Calculated properties

Cs atom inserted into amorphous La2O3, charge +1, mean over cells; DD-PBE0 on r²SCAN geometries (remark: not checked against measurements; a learned potential made the glass; a saddle is unconfirmed; a lower path may be missing; the glass settles at the lowest site, which raises the barrier); migration barrier over 10 Å from the lowest-energy site: 3.29 eV
an extra Al atom in amorphous HfAl2O5, charge +3, mean over cells; r²SCAN (remark: not checked against measurements; a learned potential made the glass; a saddle is unconfirmed; may be too low, as a lower state was found; a lower path may be missing; the glass settles at the lowest site, which raises the barrier); migration barrier over 10 Å from the lowest-energy site: 3.88 eV
an extra Ru atom in amorphous Hf2Si2O5N2, charge +1, mean over cells; DD-PBE0 on r²SCAN geometries (remark: not checked against measurements; a learned potential made the glass; a lower path may be missing; an electronic state is unsure); migration barrier over 10 Å from the lowest-energy site: 2.39 eV
Na atom inserted into amorphous Y2O3, charge +1, mean over cells; HSE06 on r²SCAN geometries (remark: not checked against measurements; a learned potential made the glass; a lower path may be missing); migration barrier over 10 Å from the lowest-energy site: 3.31 eV
Ga atom inserted into amorphous Ta3N5, charge +3, mean over cells; r²SCAN (remark: not checked against measurements; a learned potential made the glass; a lower path may be missing); migration barrier over 10 Å from the lowest-energy site: 3.45 eV
extra yttrium atom in porous organosilicate glass (SiCOH) with a 2:3 methyl-to-Si ratio, charge +1, mean over cells; PBEsol on r²SCAN geometries (remark: not checked against measurements; the glass is a bond-switching model; a saddle is unconfirmed; a lower path may be missing); migration barrier over 10 Å from the lowest-energy site: 4.74 eV
In atom inserted into amorphous La2O3, charge +1, mean over cells; HSE06 on r²SCAN geometries (remark: not checked against measurements; a learned potential made the glass; a lower path may be missing; the glass settles at the lowest site, which raises the barrier); migration barrier over 10 Å from the lowest-energy site: 3.27 eV
an extra Y atom in amorphous Si2N2O, charge +1, mean over cells; r²SCAN (remark: not checked against measurements; a learned potential made the glass; the guest binds to a flaw of the glass in some cells; a lower path may be missing; the glass settles at the lowest site, which raises the barrier); migration barrier over 10 Å from the lowest-energy site: 4.86 eV
Ru atom inserted into amorphous ZrSiO4, charge +1, mean over cells; PBEsol on r²SCAN geometries (remark: not checked against measurements; a learned potential made the glass; an electronic state is unsure); migration barrier over 10 Å from the lowest-energy site: 1.96 eV
an extra Cu atom in amorphous HfO2, charge +1, mean over cells; HSE06 on r²SCAN geometries (remark: not checked against measurements; a learned potential made the glass; a lower path may be missing); migration barrier over 10 Å from the lowest-energy site: 2.12 eV
Co atom inserted into amorphous TiSi2O6, charge 0, mean over cells; PBEsol on r²SCAN geometries (remark: not checked against measurements; a learned potential made the glass; charge or spin leaves the guest in some cells); migration barrier over 10 Å from the lowest-energy site: 1.58 eV